formula  symmetry  theory  remark  formation energy per atom [eV per atom]
VHfTaC3  P-3m1  PET-OMat-S (machine-learned potential)  -  -0.7
ScTiN₂  No. 156  r2SCAN  doubtful: it includes the strain energy of another functional's geometry  -2.1
InSb3Te6  R3m  r2SCAN  doubtful: it includes the strain energy of another functional's geometry  -0.2
Pt₆ZnSn  No. 123  PBEsol  doubtful: it includes the strain energy of another functional's geometry  -0.4